Simulation summary

[HSE06] SnBe2As2 in P-3m1, trigonal: volumetric mass density = 5.26 g/cm³, decomposition energy ΔE_d (compound minus competing phases) = 172 meV/atom
[r2SCAN+rVV10] Na3K2IO6 in C2/m, monoclinic: volumetric mass density = 3.72 g/cm³, decomposition energy ΔE_d (compound minus competing phases) = -2 meV/atom, cohesive energy E_c = 3.46 eV per atom
[r2SCAN+rVV10] AgAt in Fm-3m: formation energy per atom = -0.1 eV per atom
[rev-vdW-DF2] SrMgSi in P4/nmm: formation energy per atom = -0.4 eV per atom